Simulation summary

formula & space group & functional & remark & result & experiment \\
\hline
hexagonal intermetallic ErScIn & P6$_{3}$/mmc, no. 194 & r²SCAN & - & volume 25.0 Å³ per atom & - \\
amorphous Nd0.6Al0.4O1.5 on GaN & - & dielectric-dependent PBE0 & a learned potential made the glass; 4f levels left out & calculated insulator gap 5.83 eV & - \\
P31c Si3N4(10-10) on Pnma CaSnO3(100), fit 2 & - & r²SCAN+rVV10 & - & work of separation 3.70 J/m²; shortest distance across 1.63 Å; interface dipole 2.84 eV & - \\
Fm-3m Li2S(110) on Fd-3m Ge(110), fit 2 & - & r²SCAN+rVV10 with HSE06 band edges & - & valence offset (film less substrate) -3.15 eV; conduction offset (film less substrate) 0.499 eV & - \\
P4/nmm LaCuOSe(100) on C2/m Ga2O3(100) & - & r²SCAN+rVV10 & - & work of separation 0.746 J/m²; shortest distance across 2.00 Å; interface dipole -0.817 eV & - \\
MgAl$_{2}$C$_{2}$ (10-11) [P-3m1] on HfO$_{2}$ (10-1) [P2$_{1}$/c] & - & r²SCAN+rVV10 & - & work of separation 2.04 J/m²; shortest distance across 1.84 Å; interface dipole -0.0836 eV & - \\
CdSe (110) [F-43m]/CuInS$_{2}$ (110) [I-42d] & - & r²SCAN+rVV10 with HSE06 band edges & - & valence offset (film less substrate) -0.495 eV; conduction offset (film less substrate) -0.293 eV & - \\
In/InP (001) metal-semiconductor junction & - & r²SCAN with HSE06 band edges & this method failed a lab check: a barrier's change between two contacts on one III–V crystal; this method failed a lab check: a barrier's change between two nitrides or other such compounds on Si or Ge & electron barrier 0.414 eV; hole barrier 0.922 eV & In on InP: Schottky barrier for electrons 0.35 eV (single crystal, (110) face, n-type, clean UHV-cleaved surface, I-V) \\
tetragonal GdCuAs$_{2}$ (gadolinium copper arsenide) & P4/nmm, no. 129 & r²SCAN & - & energy given off on taking up solid Mg 1.20 eV per Mg atom; mass that the first step takes up as Mg 9.8 % & - \\
stack of two CaCl$_{2}$O$_{4}$ monolayers & - & r²SCAN+rVV10 & - & work of separation 0.332 J/m²; shear stiffness 38.9 GPa/nm; gap between the layers' outermost nuclei 1.85 Å & - \\
Na (110) [Im-3m] on CaGa$_{2}$As$_{2}$ (11-20) [R-3m] & - & r²SCAN+rVV10 & this method failed a lab check: work of separation & work of separation 0.981 J/m² & - \\
a-Al$_{0.5}$Sr$_{0.5}$O$_{0.91}$N$_{0.23}$/GaN interface & - & dielectric-dependent PBE0 & a learned potential made the glass & calculated insulator gap 4.34 eV & - \\